- initially clean TiO₂-terminated tetragonal SrTiO₃(001) slab with 5.0 HCl per square nanometre adsorbed, lateral cell area of 1.21 nm²: r2SCAN+rVV10 (remark: a rebuilt layer, which a real surface needn't reach) mean Bader charge before the modification (lifted surface O bonded to 2 H of the added atoms) -1.25 e, mean Bader charge after the modification (lifted surface O bonded to 2 H of the added atoms) -1.22 e, mean length of the intact back bonds to Ti before the modification (lifted surface O bonded to 2 H of the added atoms) 1.863 Å, mean length of the intact back bonds to Ti after the modification (lifted surface O bonded to 2 H of the added atoms) 2.130 Å
- 4H-SiC(000-1), with one H on each top C atom, after adsorbing 6.1 O per nm², 0.98 nm² cell: r2SCAN+rVV10 (remark: a rebuilt layer, which a real surface needn't reach; on the hexagonally stacked one of this polytype's two terraces; this coverage is unstable against its neighbours, or a lower structure was missed) mean Bader charge before the modification (lifted surface Si bonded to 3 O of the added atoms) 2.91 e, mean Bader charge after the modification (lifted surface Si bonded to 3 O of the added atoms) 3.17 e, mean length of the intact back bonds to C before the modification (lifted surface Si bonded to 3 O of the added atoms) 1.873 Å, mean length of the intact back bonds to C after the modification (lifted surface Si bonded to 3 O of the added atoms) 1.850 Å
- bare ZrO₂(001) (monoclinic, rearranged, 0.9 HCl adsorbed per nm²), lateral cell area of 1.07 nm²: r2SCAN+rVV10 mean Bader charge before the modification (surface Zr bonded to 1 Cl of the added atoms) 2.62 e, mean Bader charge after the modification (surface Zr bonded to 1 Cl of the added atoms) 2.64 e, mean length of the intact back bonds to O before the modification (surface Zr bonded to 1 Cl of the added atoms) 2.099 Å, mean length of the intact back bonds to O after the modification (surface Zr bonded to 1 Cl of the added atoms) 2.138 Å
- 5.3 nm⁻² HF adsorbed on β-Si₃N₄(0001) with 6.0 nm⁻² NH₂ and 6.0 nm⁻² NH, lateral cell area of 1.50 nm²: r2SCAN+rVV10 mean Bader charge before the modification (surface N bonded to 2 H of the added atoms) -1.57 e, mean Bader charge after the modification (surface N bonded to 2 H of the added atoms) -1.16 e
- iridium (100) surface, bare before adsorption, with 6.8 × 10¹⁴ N atoms/cm² adsorbed, lateral cell area of 1.18 nm²: r2SCAN+rVV10 mean Bader charge before the modification (surface Ir bonded to 1 N of the added atoms) -0.06 e, mean Bader charge after the modification (surface Ir bonded to 1 N of the added atoms) 0.25 e, mean length of the intact back bonds to Ir before the modification (surface Ir bonded to 1 N of the added atoms) 2.673 Å, mean length of the intact back bonds to Ir after the modification (surface Ir bonded to 1 N of the added atoms) 2.734 Å
- GaN (101̄0) surface, bare before adsorption, with 4.1 × 10¹⁴ Cl atoms/cm² adsorbed, lateral cell area of 0.99 nm²: r2SCAN+rVV10 mean Bader charge before the modification (surface N bonded to 1 Cl of the added atoms) -1.59 e, mean Bader charge after the modification (surface N bonded to 1 Cl of the added atoms) -1.15 e, mean length of the intact back bonds to Ga before the modification (surface N bonded to 1 Cl of the added atoms) 1.858 Å, mean length of the intact back bonds to Ga after the modification (surface N bonded to 1 Cl of the added atoms) 1.979 Å